Formula & Space group & Theory & Result \\
\hline
TaNbAs$_{2}$P$_{2}$ & Cm & DFT (PBEsol) & density 8.073 g cm⁻³; average distance from each atom to its closest neighbor 2.514 Å; lattice parameter along the a axis 9.097 Å; lattice constant b 3.310 Å; c 13.37 Å; conventional-cell β 96.95 ° \\
MgTaVO6 & Amm2 & DFT (PBEsol) & density 4.152 g cm⁻³; average distance from each atom to its closest neighbor 1.796 Å; lattice parameter along the a axis 5.410 Å; lattice constant b 5.503 Å; c 9.464 Å; average distance from V to the nearest atom 1.639 Å \\